TASK gives O-deficient site (V_O) with added N close to the a-HfO₂/a-InGa₃Zn₂O₈ interface (1.4 Å into the amorphous InGa3Zn2O8 from interface 1) (remark: one site in one model; a metastable level in HSE06; the glass itself may hold the carrier; the defect moves or rebonds away from this site; a nearby site is lower; a lower state of another sort isn't counted; includes a wider rearrangement of the stack; an unsure charge correction; the same calculation in HSE06 missed its lab check) a transition level above valence band of amorphous InGa3Zn2O8 (+3/+2) of 2.55 eV.